First-principles data

| Crystal | Space group | Case | Functional | Remark | Result |
|---|---|---|---|---|---|
| monoclinic SnTaS3Se | Pm | - | rev-vdW-DF2 | - | near-Fermi-level density of states (DOS, window half-width ≈ 0.2 eV) 0.385 states/eV per atom |
| Zr2CSe | R-3m | (11-20) surface, 3.5 Å film | DFT (PBE) | - | near-Fermi-level density of states (DOS, window half-width ≈ 0.2 eV) 0.822 states/eV per atom |
| monoclinic NbWMoS6 (niobium tungsten molybdenum sulfide) | Cm | 2D sheet, number of layers: 2 | vdW-DF-C09 | - | near-Fermi-level density of states (DOS, window half-width ≈ 0.2 eV) 0.375 states/eV per atom |
| orthorhombic PtNiSi2 (platinum nickel silicide) | Pmc21 | - | DFT (PBE) | - | near-Fermi-level density of states (DOS, window half-width ≈ 0.2 eV) 0.232 states/eV per atom |
| cubic intermetallic MgLuLi2 | Fm-3m | - | WC | - | near-Fermi-level density of states (DOS, window half-width ≈ 0.2 eV) 1.138 states/eV per atom; ⟨v_F⟩ 3.081 10⁵ m/s |
| hcp Zn | P63/mmc | (0001) surface, 7.0 Å film | DFT (PBE) | doubtful: the k-mesh, or the interpolation on it, may be too coarse | near-Fermi-level density of states (DOS, window half-width ≈ 0.2 eV) 0.256 states/eV per atom |
| rhombohedral TaS2 (tantalum sulfide) | R-3m | - | PBE+D3(BJ) | - | near-Fermi-level density of states (DOS, window half-width ≈ 0.2 eV) 0.475 states/eV per atom; ⟨v_F⟩ 5.435 10⁵ m/s |
| trigonal intermetallic CoNi2Al3 (10-10) | P-3m1 | film 7.0 angstroms in thickness | DFT-LDA | - | near-Fermi-level density of states (DOS, window half-width ≈ 0.2 eV) 0.598 states/eV per atom |